Within LDA, CdSnSi₂O₇ [C2, monoclinic] is found to have a theoretical band gap of 2.43 eV.
Al₂B₂N₃As [Pmm2, orthorhombic] was studied in LDA, where its theoretical band gap equals 1.03 eV.
Within GLLB-SC, ordered AlP₀.₂₅As₀.₇₅ [Cm, monoclinic] ((001) in-plane biaxial strain of -2.25%) is found to have a theoretical band gap of 2.62 eV.
Within PBE+D3, Al₄B₃P₇ [Cm, monoclinic] (+1% (001) biaxial strain, out-of-plane dimension fixed) is found to have a theoretical band gap of 0.98 eV.
Within HSE06@PBE, HfZr₂S₆ [P3̄m1, trigonal] is found to have a theoretical band gap of 1.86 eV.
Within GW (G0W0@PBE), ordered In₀.₂₅Al₀.₇₅N [P3m1, trigonal] (under 6 GPa) is found to have a theoretical band gap of 2.69 eV.
Within PBEsol+D3(BJ), CsN₂ [I4/mmm, tetragonal] is found to have a theoretical band gap of 0.00 eV.
Within PBEsol+D3(BJ), wurtzite ZnS [P63mc] is found to have a theoretical band gap of 2.61 eV. Experimentally, it has a band gap of 3.91 eV (2H, 2 K, gap at Gamma).
Within PBEsol, Y₂ScInN₄ [P2/m, monoclinic] (-2.4% (001) biaxial strain, out-of-plane dimension fixed) is found to have a theoretical band gap of 0.61 eV.
Within PBEsol0, AuLiTe₄ [P2/c, monoclinic] (constrained to the AuAgTe₄ lattice) is found to have a theoretical band gap of 1.27 eV.
Within WC, Li₂SbNbO₆ [R3̄, rhombohedral] (+1.5% [0001] uniaxial strain, lateral dimensions fixed) is found to have a theoretical band gap of 2.74 eV.
MgZn₂S₂Te [Imm2, orthorhombic] was studied in HSE06@PBE, where its theoretical band gap equals 1.83 eV.
Hg₃Zn₃S₅Se [P3m1, trigonal] ((0001) in-plane biaxial strain of +2%) was studied in HSE06, where its theoretical band gap equals 0.72 eV.
SnGeSeTe [Pmm2, orthorhombic] ((001) in-plane biaxial strain of -0.75%) was studied in PBE, where its theoretical band gap equals 0.00 eV.
2H-Si₀.₅Ge₀.₅ was studied in PW91, where its theoretical band gap equals 0.36 eV. Measurements on Si0.5Ge0.5 (alloy, amorphous) find an optical gap of 1.45 eV (film, hydrogenated a-Si,Ge:H, about 50 at.% Ge, glow discharge, Tauc plot).
Within GLLB-SC, InGaCl₂Br₂ [C2/m, monoclinic] ((100) in-plane biaxial strain of +1%) is found to have a theoretical band gap of 2.88 eV.